Simulation summary

Formula, Space group, Theory, Average DOS within approximately ±0.2 eV of the Fermi level [states/eV per atom]
trigonal InGaNSb, #156, r2SCAN, 0.164